First-principles data

We ran rev-vdW-DF2//PBE0-D3(BJ) on the gas-phase reaction SiCl3F → SiCl2F + Cl and found that its 298 K enthalpy of reaction is 447.2 kJ mol⁻¹.

When *Mo(CH₂CHCCH₂) → *Mo + *CH₂CHCCH₂ on Mo(110) is calculated with RPBE//rev-vdW-DF2 (remark: a bond is so stretched that an adsorbate may be little more than its pieces), the intrinsic activation energy of the surface step, from the adsorbed reactant is 0.19 eV.